DFT results

- am-InGaZnO4, H atom (neighbours Ga at 1.64 Å (which has 4 O), In at 2.07 Å (5 O); nearest O at 2.49 and 2.49 Å) at an O vacancy holding one H (charge 0; as H on metal; the missing O was bonded to 2 In, 1 Ga and 1 Zn; nearest metals Ga at 2.1 Å, In at 2.2 Å, Zn at 2.3 Å, In at 2.3 Å and Zn at 3.3 Å): r2SCAN meta-GGA (remark: not checked against measurements; a learned potential made the glass; the structure isn't a minimum in HSE06; it may ionize in a larger cell; this form is never the stable one in HSE06) ¹H isotropic hyperfine coupling constant 36.4 MHz, principal value of A(¹H) with the smallest magnitude 30.5 MHz, ¹H hyperfine coupling tensor principal component (intermediate in magnitude) 31.4 MHz, largest-magnitude principal value of the ¹H hyperfine tensor 47.3 MHz
- hydroxylated (101) face of α-cristobalite SiO2 with 4.9 OH nm⁻² present as single silanols, band of the bend of OH bonded to Si (mixed with the Si-O stretch of OH bonded to Si; the lower in wavenumber of 2 such; 3 modes per cell) at the reacting site before the step O-H* + SiH3(NiPr2) → O-SiH3* + HNiPr2, cell area 1.6 nm²: r2SCAN+rVV10 contribution of the assigned motion to the band 64 %
- amorphous In-Zn oxide (In:Zn = 2:1), Zn atom (bonded to 4 O; 3.74 Å from the defect) at an O vacancy (charge +2; the missing O was bonded to 3 In; nearest metals In at 2.1 Å, In at 2.6 Å, In at 3.4 Å, In at 3.5 Å and In at 3.5 Å): r2SCAN meta-GGA (remark: not checked against measurements; a learned potential made the glass; without the cell's charged background, about 0.2 eV higher per unit of positive charge; with the core hole its sign may differ) Zn 1s binding energy shift in the initial-state approximation, relative to the Zn mean in the pristine film 0.00 eV, initial-state Zn 1s core-level binding energy shift relative to the same atom in the defect-free structure 0.07 eV
- gaseous SnMe(NH2)3, name: triamido(methyl)tin: ωB97M-V without VV10//ωB97X-D3(BJ) μ_tot 1.30 D
- the reaction Rh(CO)2* → Rh(CO)* + CO* on Si-terminated MnP-type RhSi(011) (axes b < a < c): optB88-vdW//rev-vdW-DF2 (remark: the same calculation in rev-vdW-DF2 missed its lab check) reaction barrier measured from the adsorbed reactant 0.87 eV
- bare C54-TiSi2(001), reaction MoO2Cl2 → MoOCl2* + O* at a full inhibitor layer of butanal (bound by butanal → C4H7O* + H*; 3.8 per nm²), 1.57 nm² cell, gas at 10 Pa: transition-state theory on optB88-vdW//r2SCAN+rVV10 (remark: not checked against measurements; other bonds change too; the inhibitors move aside, over an unknown barrier; the product can fall back, so it assumes a further step that takes 1 s; the slab has a lower form; with estimated vibrations) log₁₀ of the net reaction rate per surface site (s⁻¹) at 250 °C, side reactions ignored 4.2, log₁₀ of the net reaction rate per surface site (s⁻¹) at 400 °C, side reactions ignored 2.7, log₁₀ of the net reaction rate per surface site (s⁻¹) at 550 °C, side reactions ignored -0.3
- Rh(110) with one Rh atom 4.0 Å below the surface replaced by Zn: rev-vdW-DF2 (remark: this method missed its lab check on pure metals; run without spin, though it may be magnetic) formation energy of substitutional Zn on the Rh site (referenced to the elemental solids) -0.50 eV, energy of the impurity at this site relative to the same kind of site 5.2 Å deep (negative means more stable here) -0.03 eV
- clean Si(001)-2×1 with +1.5% in-plane biaxial strain, reaction Sn (second layer) + Si (top layer) → Sn (top layer) + Si (second layer) (direct exchange between the top two layers; the two bonded atoms swap places directly, with no adatom or vacancy to help), 2.44 nm² surface cell: r2SCAN+rVV10 (remark: not checked against measurements; a bare dimer is flat rather than buckled in some state; on this stretched face a flat dimer may be lower) reaction energy (negative = exothermic) -0.41 eV, reaction energy into the product at the optimal site identified -0.63 eV